Calculations on Si3GeO8 (space group Pmmm) (+1.5% uniaxial strain along [100]) with PBE0@PBE yield a calculated band gap of 6.71 eV.

Calculations on Ni4GeSi3 (space group R3) (-3% biaxial strain in the (0001) plane) with PET-OMat-S (machine-learned potential) yield an energy relative to the unstrained cell of 12.34 meV/atom and a mean in-plane stress, positive in tension of -5.535 GPa.

With SevenNet-0 (machine-learned potential), we obtain for Cd3SSeTe (space group P3m1, #156) a formation energy of -0.56 eV per atom.

Calculations on H3ILi4O3 (space group P21/m, #11) with DFT-PBE yield a bulk modulus of 19 GPa.

With HSE06@PBE, we obtain for indium fluoride (space group Pm-3m, #221) (biaxial ε∥ = -3%, (110) plane) a calculated band gap of 5.96 eV. When unstrained InF3 (R-3c) is measured, the band gap is 8.2 eV.

With DFT-PBE, we obtain for Al3O6Sc (space group P-3m1, #164) a formation energy of -3.07 eV per atom.

With MACE-MPA-0 (machine-learned potential), we obtain for La2NiS4 (space group I4/mmm) (-3% uniaxial strain along [001]) a volume of 22.4 Å³ per atom.

Calculations on GeO4Si (space group P321, #150) with HSE06@PBE yield a calculated smallest direct gap of 5.573 eV.

Calculations on zirconium diselenide (space group P42/nmc, #137) with DFT (LDA) (remark: without LO-TO splitting) yield a highest zone-center phonon frequency of 235 cm⁻¹.

With DFT (LDA), we obtain for tetragonal copper(I) tetraiodomercurate(II) (ε_[110] = -1.2%, uniaxial) (remark: doubtful: the gap is so narrow that the bands may be inverted) a hole mass (harmonic mean over directions) of 0.292 m_e.

With DFT (LDA), we obtain for CoAuSi2 (space group Pmn21) a density of states within about 0.2 eV of the Fermi level of 0.349 states/eV per atom.

With DFT-r2SCAN, we obtain for GaLi2Mn3O8 (space group R-3m, #166) ([11-20]–[0001] shear strain: +0.75%) a calculated band gap of 0.00 eV.

Calculations on mercury dihydride (space group P42/mnm, #136) with DFT (LDA) yield an elastic constant C33 of 41.36 GPa, an elastic constant C44 of 10.60 GPa and a Poisson's ratio (Hill average) of 0.328.

With DFT-PBEsol, we obtain for AlGaIn2N4 (space group P-4m2, #115) a lowest optical phonon at the zone centre (negative if imaginary) of 96.25 cm⁻¹.

With LDA+U, we obtain for PbBi2TiO6 (space group R3) (-1% biaxial strain in the (0001) plane) a volume of 14.6 Å³ per atom.

With DFT-PBE, we obtain for In2Al2P3As (space group R3m) (-2.4% biaxial strain in the (0001) plane) a strain normal to the (0001) plane of 1.319 %.